LaFe4Al8 in I4/mmm
functional: PBE
net magnetization: 0.4 μB/atom

orthorhombic Co6GeSi5 in Pmm2, -0.75% uniaxial deformation along [001]
functional: PBEsol
net magnetization: 0.2 μB/atom

hexagonal LaFeNi4 in P-6m2, (11-20) in-plane biaxial strain of -1.2%
functional: LDA
net magnetization: 0.6 μB/atom

hexagonal Y2MnCoO6 in P-6m2, (11-20) in-plane biaxial strain of -1%
functional: r2SCAN
remark: not the ground state; doubtful: the cells may differ in a second way, such as a distortion that only some of them made, so their differences needn't come from the stated change
net magnetization: 0.6 μB/atom

rhombohedral BiFeO3 in R3c, +1.5% biaxial strain in the (0001) plane
functional: TPSS
net magnetization: 0.0 μB/atom
experiment: BiFeO3 (perovskite): saturation moment per atom 0.01 μB (in a saturating field, 5 K, weak ferromagnetism of canted antiferromagnet, epitaxial film, SQUID magnetometry)

Cs2MnI6O18 in R-3
functional: r2SCAN
net magnetization: 0.1 μB/atom

tetragonal Cr2ZrCN2 in I4mm, (001) in-plane biaxial strain of -1.2%
functional: WC
net magnetization: 0.8 μB/atom

hexagonal MoVS4 in P-6m2, under an applied pressure of 2 GPa
functional: r2SCAN
net magnetization: 0.2 μB/atom

trigonal Ti4Cr2CN in P-3m1
functional: PBE
net magnetization: 0.5 μB/atom

tetragonal K2NbVO6 in P4/mmm
functional: PBE+U
net magnetization: 0.0 μB/atom

tetragonal Co9PtNi2 in P4/mmm, (001) in-plane biaxial strain of +1.5%
functional: PBEsol
net magnetization: 1.4 μB/atom

Ni3AuO4 in P42mc
functional: r2SCAN
net magnetization: 0.0 μB/atom

tetragonal Sr2CeWS6 in P4/mmm, under an applied pressure of 2 GPa
functional: PBEsol
remark: doubtful
net magnetization: 0.0 μB/atom

rhombohedral Li2NiMn3O8 in R-3m
functional: PBE+U
remark: not the ground state
net magnetization: 0.8 μB/atom
experiment: LiNi0.5Mn1.5O4 (alloy, spinel): saturation moment per atom 0.469 μB (4.2 K)

Mn2PbO4 in Ama2
functional: r2SCAN
net magnetization: 1.1 μB/atom

tetragonal LaMn2Ge2 in I4/mmm, (001) in-plane biaxial strain of -3%
functional: LDA
net magnetization: 0.7 μB/atom
experiment: unstrained LaMn2Ge2 (ThCr2Si2 type, I4/mmm): saturation moment per atom 0.6 μB (powder, 4.2 K, at 20 kOe, Faraday method)